[r²SCAN+rVV10] P63/mmc Cr2AlC(0001) on P21/c LaTaO4(001) (remark: this method failed a lab check: work of separation): work of interfacial separation = 1.72 J/m2
[r²SCAN+rVV10] Sb(0001)/TaB(111) interface: work of separation (WoS) = 1.42 J/m2, W_adh (upper limit 2 × metal surface energy) = 0.60 J/m2, θc = 0 °, interlayer distance at the interface = 2.18 Å
[r²SCAN+rVV10] tetragonal CdSiAs2(101) on an orthorhombic Rh2S3(100) substrate: work of interfacial separation = 0.68 J/m2, shortest interatomic distance across the interface = 2.44 Å, interface dipole Δ = -0.31 eV
[r²SCAN+rVV10] fcc Pt(110) on a monoclinic ZnV2O6(001) substrate (remark: this method failed a lab check: work of separation): work of interfacial separation = 1.30 J/m2
[r²SCAN+rVV10] P21/m MoTe2(001) on Cmcm YGe3(001): work of interfacial separation = 0.54 J/m2, shortest interatomic distance across the interface = 3.18 Å, interfacial contact potential = 0.59 eV
[r²SCAN+rVV10] hexagonal NbN(10-10) on a L12 NbRh3(100) substrate: work of interfacial separation = 3.42 J/m2, shortest interatomic distance across the interface = 2.03 Å, interfacial contact potential = 0.77 eV
[r²SCAN+rVV10] hexagonal Ta2GaC(0001) on a β-WP2(010) substrate: work of interfacial separation = 3.40 J/m2, shortest interatomic distance across the interface = 2.36 Å, interfacial contact potential = 0.13 eV
[r²SCAN+rVV10] V(110) on Mo2N(100) (anti-anatase structure) (remark: this method failed its lab check): work of separation (WoS) = 4.90 J/m2, W_adh (upper limit 2 × metal surface energy) = 4.90 J/m2, θc = 47 °